CH3-terminated a-SiO2 (a proxy for SiOCH, with Si-CH3 and OH coverages of 2.8 and 1.4 nm⁻², respectively) holding the species formed in O-H* + MoCl5 → O-MoCl4* + HCl, reaction MoCl4* + H2 → MoHCl3* + HCl, in-plane cell area 1.45 nm², pressure of the gas 10 Pa | transition-state theory on optB88-vdW//r²SCAN+rVV10 (remark: not checked against measurements; from a constrained structure, not a true saddle; one patch of a glass that a learned potential made; the reference surface relaxed to a lower form; the slab may have a lower form; with estimated vibrations) | Arrhenius activation energy of the reaction from the adsorbed state (250 °C): 0.81 eV | log10 of the rate constant of the reaction from the adsorbed state in s⁻¹ (250 °C): 3.0 | log10 of the reaction probability per collision (250 °C): -9.5